DFT results

Compound	Case	Method	Remark	Quadrupole coupling C_Q of ¹⁷O [MHz]	Field-gradient asymmetry η
InGaZnO4 with an amorphous structure	O atom (bonded to 3 In; 2.67 Å from the defect) at an O vacancy holding one H (charge +1; as H on metal; the missing O was bonded to 1 In, 1 Ga and 2 Zn; nearest metals Ga at 2.0 Å, Zn at 2.2 Å, Zn at 2.4 Å, In at 3.0 Å and Ga at 3.1 Å)	r²SCAN	such values missed their lab check; a learned potential made the glass	4.87	0.53